Calculated properties

crystal, space group, case, functional, remark, result
Mg_2 on clean NiAl(110), -, "lowest-energy 2D structure, lying flat", r2SCAN+rVV10, -, minimum Mg–Mg distance within the cluster 3.54 Å; distance to the nearest surface Ni atom 2.54 Å; Σq_Bader over the cluster atoms 2.18 e; Hirshfeld-partitioned net spin moment on the supported cluster 0.4 Bohr magnetons; adhesion energy relative to the free cluster frozen in its supported geometry (positive = bound) 3.90 eV
clean (2×2)-reconstructed GaN(000-1) with gallium adatoms, -, "neutral Sc atom on Ga's site, 1.05 nm² supercell", ωB97M-V//r2SCAN+rVV10, r2SCAN+rVV10 missed its lab check, "L6-to-adatom-site segregation energy, negative if favourable -1.78 eV; segregation energy from the sixth atomic layer to the second atomic layer, negative if favourable -1.50 eV; segregation energy from the sixth to the fourth atomic layer, negative if favourable -0.06 eV"
BN, #216, "N vacancy at the undissociated screw dislocation, b = 1/2⟨110⟩, line direction ⟨110⟩, lowest-energy core structure found, one defect per 10.2 Å of line", r²SCAN, not checked against measurements, "charge transition level ε(+1/0) at the dislocation core, relative to the bulk VBM 2.73 eV; charge transition level ε(0/-1) at the dislocation core, relative to the bulk VBM 2.90 eV; bulk defect level (+2/+1) above E_v 0.11 eV; bulk defect level (+1/-3) above E_v 3.85 eV"
"slab model of the orthorhombic Pca21 HfO2 (010) surface (free-standing, 6 cation layers)", -, "polar axis c, 2×1 cell, bare, doped with 1 Si for Hf per 53 Å² cell, dopants in the outermost cation layer at the face with the higher vacuum level before doping", r2SCAN+rVV10, not checked against measurements, ⟨ECoN⟩ of Si 3.9; avg. bond length (Si) 1.639 Å; average atoms-in-molecules (AIM) charge on silicon 3.21 e; mean Δ(bond vector) far from dopants 0.01 Å
the reaction Ti(CH3)2(Cp)* → Ti(CH3)2* + (Cp)* on Si/Ti-terminated C54-TiSi2(131) (axes a < b < c), -, -, rev-vdW-DF2, this method missed its lab check; a much lower path may exist; DFT didn't follow the whole path, barrier height from the adsorbed reactant to the transition state 1.39 eV
polar orthorhombic HfO2, #29, "fluorine–hydrogen defect pair (F_O–H_i), q = -2, 3-coordinate O site, point group C1", PBEsol at r2SCAN's lattice, -, "d_min(H–Hf) at the defect (96-atom host supercell, 1 k-point) 1.915 Å; bond length r(F–H) at the defect centre (96-site cell, one-point Brillouin-zone sampling) 2.190 Å"
attack of F⁻(aq) that cleaves the Zr–O linkage in ZrF3–OSi(OH)3 (a molecular model of zirconium silicate), -, "3 added explicit waters, c(etchant) = 1 mol/L, via initial addition of the new group to the metal", ωB97M-V/SMD//B3LYP-D4, "this method missed its lab check; rough, as its top isn't a saddle; the metal has fewer neighbors than in many solids, so may react far more easily than its film; the metal may hold too few waters; ωB97M-V's barriers on metals are below measured ones; forms with a further bridge, which can be much lower, were left out", Gibbs free energy of activation ΔG‡ at 25 °C for the greatest climb from the reactants or any previously reached minimum 52.8 kJ/mol; decadic logarithm of the Eyring–Polanyi rate per bond in s⁻¹ at 25 °C with etchant at 1 mol dm⁻³ 3.5
ZnTe, F-43m, "Sn on Zn's site, neutral, Sn relaxed off the site, like an interstitial beside a vacancy, 1e20 defects/cm³", HSE06 (partly with r2SCAN force constants) + T-matrix and Boltzmann transport, the same calculation in r2SCAN missed its lab check, mean phonon-defect scattering rate τ⁻¹ at 0.5 THz from the force-constant perturbation V_K alone 0.40 ns⁻¹; mean phonon-defect scattering rate τ⁻¹ at 1 THz from the force-constant perturbation V_K alone 15 ns⁻¹; mean phonon-defect scattering rate τ⁻¹ at 1.5 THz from the force-constant perturbation V_K alone 77 ns⁻¹; mean phonon-defect scattering rate τ⁻¹ at 2 THz from the force-constant perturbation V_K alone 85 ns⁻¹
non-crystalline SiO2 bearing 4.1 surface OH groups per nm², -, "reaction O-H* + O-Ga(NMe2)2* → (O)2Ga(NMe2)* + HNMe2 (later ligand exchange; following O-H* + Ga(NMe2)3 → O-Ga(NMe2)2* + HNMe2; the grafted Ga is bonded to one O and one OH of the surface), cell area 1.45 nm²", rev-vdW-DF2//r2SCAN+rVV10, r2SCAN+rVV10 missed its lab check on barriers; one patch of a glass that a learned potential made; the starting surface has a lower form, E_a from the initial state of the path 0.00 eV; transition-state energy relative to the adsorbed products 0.10 eV
an O vacancy with added 2 F near the interface of Al2O3 on Al0.25Ga0.75N(0001), -, "0.8 Å into the amorphous Al2O3 from interface 1, the Ga face, (0001), of Al0.25Ga0.75N against Al2O3", r²SCAN, one site in one model; not checked against measurements, "total binding energy with respect to 2 isolated F atoms (positive = stable), with the charge state held at 0 10.56 eV; binding energy relative to 2 free F atoms (positive if bound), Fermi level at the CBM of Al0.25Ga0.75N 10.56 eV"
AlH2(Me-amd)* on Al–Rh-terminated RhAl(110), -, "Me-amd: N,N'-dimethylacetamidinate", detailed balance with unit sticking on RPBE//rev-vdW-DF2, the same calculation in rev-vdW-DF2 missed its lab check on binding energies, base-10 logarithm of the desorption rate constant in s⁻¹ at 400 °C -1.4
"sliding vdW homobilayer of GaSe (0° twist, initial stacking AbbA BccB, final stacking AbbA CaaC)", -, "biaxial strain ε = -2%, site order: bottom to top, uppercase = anion", rev-vdW-DF2, not checked against measurements, "lattice constant (fixed at the monolayer value under this strain) 3.707 Å; electrostatic potential step change (top − bottom, in vacuum) 49.6 mV; switchable 2D polarisation (half the magnitude of the change in vertical dipole per unit area) 0.220 pC/m; 2D elastic stiffness constant C11 of the monolayer 83.8 N/m; 2D elastic stiffness constant C12 of the monolayer 21.6 N/m"
the reaction Al(hfac)Cl2* → Al(hfac)Cl* + Cl* on Al/Cu-terminated θ-CuAl2(101), -, hfac: hexafluoroacetylacetonate, harmonic transition-state theory on RPBE//rev-vdW-DF2, an earlier saddle may be higher, "log10 k_b (s⁻¹ per site, unit coverages) at 300 °C 6.8; log10 of the fraction of gas-phase collisions with the surface that lead to reaction at 300 °C -9.2"
aqueous-phase [Mg(C2HO4)(H2O)4]+, -, "octahedral, singlet, ligand bound by 2 carboxyl O, protonated at carboxyl O; ligand, in any protonation state: oxalate", B3LYP-D4/C-PCM with 12 explicit outer waters, -, d_av(Mg–O_carboxyl) 2.118 Å; mean Mg–O(water) bond distance 2.078 Å; count of donated hydrogen bonds to outer-sphere water 8; count of accepted hydrogen bonds from outer-sphere water 4
Si, -, "nitrogen–selenium defect pair (N_Si–Se_Si), lowest-energy configuration for each charge state", HSE, -, "lowest principal elastic dipole moment at charge 0 (positive sign: defect expands the lattice) -17.4 eV; median of the three elastic dipole tensor eigenvalues for the defect with charge 0 (positive when the crystal tends to expand) -17.4 eV; highest principal component of the elastic dipole tensor, P_max (charge state 0, positive for expansion of the host) 1.5 eV"
"amorphous multicomponent oxide with In, Ga and Zn cations in a mole ratio of 5:1:3", -, "O atom (neighbours Zn at 2.03 Å (which has 5 O), Zn at 2.06 Å (5 O), In at 2.08 Å (5 O), In at 2.32 Å (5 O)), pristine, quenched model 6", r²SCAN, not checked against measurements; a learned potential made the glass, initial-state O 1s core-level shift (CLS) from the mean O binding energy in the defect-free film -0.06 eV
the gas-phase dissociative electron attachment e⁻ + Hf(NiPr2)(OMe)3 → Hf(NiPr2)(OMe)2 + OCH3⁻, -, -, ωB97M-V//ωB97X-D3(BJ), not checked against measurements, thermodynamic energy threshold E_thr at 0 K 3.69 eV
a layer of atomic O on the Co/Si-terminated CoSi2(110) surface, -, 4.9 O atoms/nm², BEEF-vdW on rescaled rev-vdW-DF2 geometries, the same calculation in rev-vdW-DF2 missed its lab check on pure metals, "E_ads per O atom vs. gas-phase H2O − H2, negative when exothermic -1.15 eV"
Rh, #225, "cleavage along a (111) plane decorated with H interstitials, H coverage 31.98 atoms nm⁻² or 2 per primitive 1×1 cell of the plane, no net cell charge, cut through a 2.19 Å interlayer gap, H embedded in the bulk before separation", r²SCAN, the guests' form in the crystal is probably only metastable, Bader charge on H -0.08 e; shortest H-Rh interatomic distance 1.958 Å; elongation along the sheet normal 0.56 Å
gaseous SiCl3(OSiMe3), -, name: trichloro(trimethylsiloxy)silane, G0W0@ωB97X-D3(BJ)//ωB97X-D3(BJ), not checked against measurements, "vertical ionization energy from occupied level 13 (counted from the HOMO, degenerate levels as one) 22.4 eV; vertical ionization energy from occupied level 14 (counted from the HOMO, degenerate levels as one) 23.3 eV; vertical ionization energy from occupied level 15 (counted from the HOMO, degenerate levels as one) 25.4 eV; vertical ionization energy from occupied level 16 (counted from the HOMO, degenerate levels as one) 26.3 eV; vertical ionization energy from occupied level 17 (counted from the HOMO, degenerate levels as one) 31.2 eV"
bulk GaF3 crystal, R-3c, etch reaction GaF3(s) + Htfac(g) → GaF2(tfac)(g) + HF(g) (tfac = trifluoroacetylacetonate), r2SCAN+rVV10, -, "overall reaction energy, normalized per atom removed 1.99 eV"
stepped V(110) surface with a single Sn adatom at a close-packed step, -, -, RPBE, -, step-foot site energy referenced to the terrace -0.696 eV
clean Mo(110), -, "surface Mo atom (bonded to H and 10 Mo, and to C of the adsorbate; level with the adsorbate-free surface's top heavy atom; one of 3 alike) beside intact adsorbed Hf(MeCp)2Me(OMe), coverage = 0.65/nm2", r2SCAN+rVV10, "partly dissociated, with a bond stretched by over 18%; at best metastable, as a reacted form is lower", Mo-H bond distance 1.96 Å; d_min(Mo–Mo) 2.64 Å; length of the longest molybdenum–molybdenum bond 3.15 Å; Mo–C bond length to the adsorbate 2.46 Å
shorted metal-ferroelectric-metal structure of Pca2_1 ZrO2(001) with W(110) as top and bottom electrodes, -, "8 cation planes thick, bcc W strained to fit the film, abrupt single-domain model, polarization counted from cubic fluorite, with 1/2 O added for each outermost cation at its top interface, at the top electrode", RPBE on r2SCAN+rVV10 geometries, the same calculation in r2SCAN+rVV10 missed its lab check; includes any change in the interface's bonding, ΔΦ_B for electrons (P away from electrode − P toward electrode) 0.21 eV
the reaction Ru(CH2CHCH2)2(cod)* → Ru(CH2CHCH2)(CH2CCH2)(cod)* + H* on Ru(0001) precovered with 7.5 O per nm², -, "1.59 nm² cell, cod: 1,5-cyclooctadiene", harmonic transition-state theory on optB88-vdW//rev-vdW-DF2, "the same calculation in rev-vdW-DF2 missed its lab check on clean surfaces' barriers; may be too fast, as any rise to the separated fragments isn't counted", log10 of the forward rate constant in s⁻¹ at 200 °C 2.1; log10 of the forward rate constant in s⁻¹ at 300 °C 4.0; log10 of the forward rate constant in s⁻¹ at 400 °C 5.3
reaction Ir(C2H4)2(acac)* + O* → Ir(C2H4)2* + CH3C(O)2CHC(CH3)O* on Ir(211) precovered with 7.7 O per nm², -, "1.82 nm² cell, acac: acetylacetonate", harmonic transition-state theory on rev-vdW-DF2, "this method missed its lab check on clean surfaces' barriers; the barrier may be too high, as the path starts above the reactants' lowest state; the path may rise further; only an estimate, as no saddle converged; may be too fast, as any rise to the separated fragments isn't counted", "log10 of the forward rate constant in s⁻¹ at 200 °C, per site at unit coverages -15.9; log10 of the forward rate constant in s⁻¹ at 300 °C, per site at unit coverages -11.1; log10 of the forward rate constant in s⁻¹ at 400 °C, per site at unit coverages -7.8"
Pd_3 cluster on TiN(111) with F at 100% of the next-layer N sites, -, "lowest-energy geometry found, no chemical reaction with the support", RPBE, the same calculation in r2SCAN+rVV10 missed its lab check; rests on an intact structure that is metastable against reacting with the surface; this method wrongly makes the bulk metal magnetic; an idealized termination, formation energy per atom with respect to bulk metal 2.03 eV
hydroxylated (0001) surface of α-Al2O3 with a bridging OH density of 15.3 nm⁻², -, "reaction O-H* + Cu(acac)2 → O-Cu(acac)* + Hacac (first ligand exchange), 1.37 nm² supercell", ωB97M-V//r2SCAN+rVV10, not checked against measurements, "energy of adsorption before reaction, with negative values for bound states -2.00 eV; net reaction energy including product desorption, from separated reactants to separated products 0.34 eV; overall reaction energy at the best site found, separated reactants to separated products -0.08 eV; pre-desorption reaction energy, from separated reactants to adsorbed products -0.77 eV; desorption energy E_des (gaseous product) 1.11 eV"
VSi2, P6222, "free-standing 1.48 nm thick (0001) film, 7 atomic layers", RPBE on rescaled r2SCAN geometries, -, "electronic density of states at the Fermi energy, N(E_F) 0.584 states/(eV atom)"
C diffusion along the coincidence interface of Cu(111) with N-terminated wurtzite AlN(000-1), -, "13:9 heterointerface supercell, azimuthal angle 13.9°, misfit strain of -2.2% and -2.2% accommodated in AlN", GGA-PBEsol, the same calculation in r2SCAN missed its lab check; an idealized interface; the cell's two interfaces act on each other across the thin layer, ΔE_sub of C relative to the most stable C state there 0.28 eV; energy of the C interstitial relative to the lowest-energy C configuration there 0.00 eV
gas-phase dissociative electron attachment e⁻ + TiCl3(Me-amd) → TiCl2(Me-amd) + Cl⁻, -, "Me-amd: N,N'-dimethylacetamidinato", B2GP-PLYP-D3(BJ)//ωB97X-D3(BJ), not checked against measurements, thermodynamic energy threshold E_thr at 0 K 0.04 eV
"amorphous multicomponent oxide with In, Ga and Zn cations in a mole ratio of 2:3:1", -, "O atom (bonded to 2 In and 1 Ga; 3.72 Å from the defect) at an O vacancy (charge +2; the missing O was bonded to 4 In; nearest metals In at 2.2 Å, In at 2.4 Å, In at 2.6 Å, Ga at 2.7 Å and In at 2.8 Å)", r²SCAN, such values missed their lab check; a learned potential made the glass, oxygen-17 quadrupolar coupling C_Q 5.69 MHz; asymmetry parameter of the nuclear quadrupole interaction 0.31